YZn2 (space group Fd-3m, #227) by r2SCAN+rVV10 → K_0 79 GPa
KNaMg3O4 (space group P-1, #2), (010) slab by r²SCAN → surface energy γ 0.8 J m-2
Ni4In (space group I4/m, #87) by r²SCAN → theoretical density 9.47 g/cm3, E_compound − E_competing phases 86 meV per atom, E_coh per atom 4.21 eV atom⁻¹, DOS at E_F 1.00 per eV per atom
lithium hexafluoroplatinate(IV) (Li2PtF6) (space group P4_2/mnm, #136) by r2SCAN+rVV10 → magnetic moment 0.0 μB/atom
magnesium pyrovanadate (Mg2V2O7) (space group P-1, #2) by r²SCAN → calculated band gap 3.0 eV
Sr2AlO3Br (space group P2_1/c, #14) by r²SCAN → calculated band gap 4.3 eV
BaAs2O6 (space group C2/c, #15) by HSE06 with spin-orbit coupling → calculated band gap 5.0 eV
HfIr2 (space group I4_1/amd, #141) by PBEsol → calculated band gap 0.0 eV
WCo (space group P6_3/mmc, #194) by PBEsol → shear modulus G 137 GPa, E-modulus 360 GPa
BaNd2NiO5 (space group Immm, #71) by a search for hops corrected in HSE06 (with a learned potential, which alone relaxed some or all structures) → HSE06-calculated migration energy E_m of Cu_i along the easiest route 1.843 eV
CdAu4Ge2S7 (space group Cc, #9) by HSE06 → calculated lowest direct bandgap 2.13 eV, calculated band gap including spin-orbit coupling 2.06 eV
CdIn2SnN4 (space group I-42m, #121) by r²SCAN → mean atomic volume 16 Å³ per atom
PdPt8 (space group I4/mmm), (211) surface by r²SCAN → surface energy γ 1.9 J m-2
YZr3N4 (space group Pm-3m, #221), Al in an interstitial position (Al_{i}) by r²SCAN (remark: with one N atom pushed out of its site, with the framework broken) → Al binding energy (one added atom) -6.73 eV
barium digermanate (BaGe2O5) (space group Cmce, #64), Cu in an interstitial position (Cu_{i}) by the study of a defect (r2SCAN, against HSE06's band edges) → defect formation energy at mid-gap under the most favorable growth conditions 2.04 eV, ΔE_f of the interstitial (E_F at mid-gap, μ of the pure element) 2.04 eV
Ca2Cu3 (space group Cmcm, #63) by r²SCAN → theoretical density 4.27 g/cm3, E_compound − E_competing phases 27 meV per atom, E_coh per atom 3.26 eV atom⁻¹, DOS at E_F 0.46 per eV per atom
CeRh3B (space group Pm-3m, #221), (221) slab by r2SCAN+rVV10 → surface energy γ 2.3 J m-2
lithium nickel vanadate (LiNiVO4) (space group P4_322, #95) by r2SCAN+U → K_0 135 GPa
Ir3Zn5 (space group Cmmm, #65), neutral missing Zn atom (V_{Zn}) by r²SCAN → total magnetic moment difference (cell with one vacancy minus perfect cell) 0.00 μB
Ag2GeSe2S (space group Cmc21), interstitial Mg by r2SCAN+rVV10, against HSE06's band edges → E_C − E_D 0.53 eV, trap depth of the deepest defect level, relative to the nearest band edge 0.53 eV
Li4Mg (space group R-3m) by r2SCAN+rVV10 → K_0 18 GPa
Ag8Mg3Ga4WF28 (space group Pm, #6) by HSE06 → calculated lowest direct bandgap 1.07 eV
RbAu3Se2 (space group P-3m1) by r2SCANh → calculated band gap 2.3 eV
CdSnF6 (space group R-3, #148), (01-12) slab by r2SCAN+rVV10 → ionization potential (IP) 10.1 eV